First-principles data

Within DFT-r2SCAN, ordered Sn₀.₂₅Ge₀.₂₅Si₀.₅O₂ (Immm) is found to have a ΔEf of -2.25 eV/atom.

K₂AgIrCl₆ (P3̄m1) was studied in DFT-PBEsol, where its ΔEf equals -1.13 eV/atom.

chalcopyrite ZnGeAs₂ was studied in DFT-HSE06, where its ΔEf equals -0.24 eV/atom. Experimentally, it has a formation enthalpy of -73.2 kJ/mol.

Cu₂HgSiS₄ (Pc) was studied in DFT-r2SCAN, where its ΔEf equals -0.50 eV/atom.

Within DFT-HSE06, Pt₂PdCu₃ (P4/mmm) is found to have a ΔEf of -0.18 eV/atom.

Within DFT-r2SCAN, ordered Sr₀.₅Ca₀.₅Zn₂Bi₂ (C2/m) is found to have a ΔEf of -0.38 eV/atom.

Ti2CO (R3m) was studied in N12, where its ΔEf equals -1.73 eV/atom.

LaPd2In (R-3m) was studied in optB88-vdW, where its ΔEf equals -0.78 eV/atom.

Mn2N (P63/mmc) was studied in PET-OMat-S (machine-learned potential), where its ΔEf equals -0.36 eV/atom.

ordered Cd₀.₅Hg₀.₂₅Zn₀.₂₅Se₀.₂₅S₀.₇₅ (Pmm2) was studied in MACE-MPA-0 (machine-learned potential), where its ΔEf equals -0.54 eV/atom.

ordered In₀.₈Al₀.₂P₀.₂Sb₀.₈ (R3m) was studied in DFT-r2SCAN, where its ΔEf equals -0.24 eV/atom.

ordered Ba₀.₅Sr₀.₅SeO₄ (R3̄) was studied in MACE-MPA-0+D3(BJ) (machine-learned potential), where its ΔEf equals -1.89 eV/atom.

Within DFT-r2SCAN, Li₂SiSe₃ (Cc) is found to have a ΔEf of -1.01 eV/atom.

delta-Pd₂Al₃ was studied in DFT-PBEsol, where its ΔEf equals -0.79 eV/atom.

Sn2Cd3SSe4 (Imm2) was studied in PET-OMat-S (machine-learned potential), where its ΔEf equals -0.50 eV/atom.

Within HSE06+D3(BJ), As₃PTe₆ (Cm) is found to have a ΔEf of 0.03 eV/atom.